First-principles data

We ran LAK on ordered Zr0.5Hf0.5N (P3m1) (remark: doubtful: it includes the strain energy of another functional's geometry) and found that its formation energy is -1.82 eV/atom.
We ran HSE06 on ordered SrS0.25Se0.75 (Cmmm) and found that its formation energy is -2.27 eV/atom.
When Cu3MoTe4 (P-43m) is calculated with r²SCAN (remark: doubtful: a missing or small moment may come from starting with too little spin, or none), the formation energy is -0.13 eV/atom.
When Sc2NaSbO6 (R3) is calculated with HSE06, the formation energy is -2.69 eV/atom.
We ran PET-OMat-S (machine-learned potential) on Mo3Re5 (P4/mmm) and found that its formation energy is 0.16 eV/atom.
We ran PBEsol on Zn2LaSrSi2 (C2/m) and found that its formation energy is -0.55 eV/atom.
We ran optB88-vdW on WV2CrN4 (P-6m2) (remark: doubtful: it includes the strain energy of another functional's geometry) and found that its formation energy is -0.94 eV/atom.
When PbNi9Fe2 (P4/mmm) is calculated with optB88-vdW (remark: doubtful: it includes the strain energy of another functional's geometry), the formation energy is 0.02 eV/atom.